First-principles data

- a-HfO₂ (6.7 OH/nm²), tris(cyclopentadienyl)lanthanum adsorbed on a full inhibitor layer of (dimethylamino)trimethylsilane (bound by SiMe3(NMe2) + H* → SiC3H9* + C2H7N; 2.5 per nm²), less one molecule per cell,, 1.19 nm² periodic slab, gas held at 10 Pa: transition-state theory on rev-vdW-DF2//r2SCAN+rVV10 (remark: not checked against measurements; one patch of a glass that a learned potential made; with estimated vibrations) log10 of the equilibrium fractional coverage by the intact molecule, ignoring reactions (250 °C) -5.1